r2SCAN predicts that a neutral missing W atom (VW) (site 4 of 6) in HfTiW₁₄ (space group Cmmm) (32-atom cell) has a mean outward shift of the defect site's first shell of neighbours of -0.029 Å and a largest shift of a host atom of 0.036 Å.
r2SCAN predicts that a neutral missing Ga atom (VGa) (14-fold site) in CrRh₄Ga₃ (space group R-3m) (32-atom cell) has a mean outward shift of the defect site's first shell of neighbours of -0.022 Å and a largest shift of a host atom of 0.085 Å.
r2SCAN predicts that neutral Ga on the As site (GaAs) in Ga₄N₂AsSb (space group P-4m2) (32-atom cell) has a mean outward shift of the defect site's first shell of neighbours of -0.010 Å and a largest shift of a host atom of 0.075 Å.
r2SCAN gives a neutral missing As atom (VAs) (site 2 of 2) in InGaAs₂ (space group C222) (24-atom cell) a mean outward shift of the defect site's first shell of neighbours of -0.094 Å and a largest shift of a host atom of 0.524 Å.
r2SCAN predicts that neutral Bi on the Y site (BiY) in Y₄Bi₃ (space group I-43d) (28-atom cell) has a mean outward shift of the defect site's first shell of neighbours of 0.036 Å and a largest shift of a host atom of 0.378 Å.
r2SCAN predicts that a neutral missing La atom (VLa) in LaRuPd₂Al₄ (space group R-3m) (32-atom cell) has a mean outward shift of the defect site's first shell of neighbours of -0.109 Å and a largest shift of a host atom of 0.118 Å.
r2SCAN predicts that neutral vanadium on the Mo site (next to 8 Mo) in VMo₈ (space group I4/mmm) (27-atom cell) has a mean outward shift of the defect site's first shell of neighbours of -0.009 Å and a largest shift of a host atom of 0.015 Å.
r2SCAN predicts that neutral Y on the Al site (YAl) (5-fold site) in Y₂PdAuAl₄ (space group Amm2) (32-atom cell) has a mean outward shift of the defect site's first shell of neighbours of 0.104 Å and a largest shift of a host atom of 0.191 Å.